DFT results

formula & space group & case & method & remark & result \\
\hline
calcium disilicide (CaSi$_2$) & - & (11-20) surface slab, thickness ~10 Å, Sr replacing the outermost Ca atoms & PBE & - & N(E) within ~0.2 eV of E$_F$ 0.240 states/eV per atom \\
D022 tantalum trialuminide (100) & I4/mmm, #139 & film 15.3 angstroms in thickness & LDA & - & N(E) within ~0.2 eV of E$_F$ 0.334 states/eV per atom \\
barium iron arsenide (BaFe$_2$As$_2$) & - & (101) surface slab, film thickness ~8 Å & PBE & doubtful & N(E) within ~0.2 eV of E$_F$ 1.038 states/eV per atom \\
zirconium titanium vanadium nitride (Zr$_2$Ti$_2$VN$_5$) & Imm2, #44 & - & r2SCAN & - & N(E) within ~0.2 eV of E$_F$ 0.418 states/eV per atom; spin polarisation near the Fermi level 11.17 %; highest spin moment of any atom 1.399 Bohr magnetons \\
tungsten vanadium oxide (WVO$_4$) & Cmmm, #65 & - & PBEsol & not the ground state & N(E) within ~0.2 eV of E$_F$ 0.550 states/eV per atom; spin polarisation near the Fermi level 15.79 %; highest spin moment of any atom 1.031 Bohr magnetons \\
MnNiS2 & R-3m & (10-10) surface, 5.8 Å film & LDA & doubtful & N(E) within ~0.2 eV of E$_F$ 0.597 states/eV per atom; spin polarisation near the Fermi level 11.96 %; highest spin moment of any atom 2.710 Bohr magnetons \\
TiRuNiAl & P4mm & (110) surface, 8.6 Å film & LDA & - & N(E) within ~0.2 eV of E$_F$ 0.492 states/eV per atom \\
intermetallic Na$_2$Zn (101) & I4/mcm, #140 & film 6.7 angstroms in thickness & PBE & doubtful & N(E) within ~0.2 eV of E$_F$ 0.522 states/eV per atom \\
wolfram (W) & - & (111) surface slab, film thickness ~7 Å & revPBE & - & N(E) within ~0.2 eV of E$_F$ 0.919 states/eV per atom \\
intermetallic CoPdNi (11-20) & P3m1, #156 & film 3.9 angstroms in thickness & r2SCAN & - & N(E) within ~0.2 eV of E$_F$ 0.898 states/eV per atom; spin polarisation near the Fermi level -66.25 %; highest spin moment of any atom 2.182 Bohr magnetons \\
calcium tin germanide (Ca$_2$SnGe) & Amm2, #38 & (010) face, film 7.1 angstroms in thickness & optB88-vdW & - & N(E) within ~0.2 eV of E$_F$ 0.508 states/eV per atom \\
copper monoxide (CuO) & P4$_2$/mmc, #131 & (101) face, film 15.1 angstroms in thickness & LDA & - & N(E) within ~0.2 eV of E$_F$ 0.596 states/eV per atom \\